Crystal	Space group	Functional	Theoretical energy gap [eV]
Tl2SeO3	Cm	DD-r2SCANH with spin-orbit coupling	4.40
LiZnVO4	Ima2	hybrid DFT (HSE06)	3.48
GeF3	P2_1	DD-r2SCANH with spin-orbit coupling	8.05
Ga2B3N3Te2	P3	HSE06+D3	1.22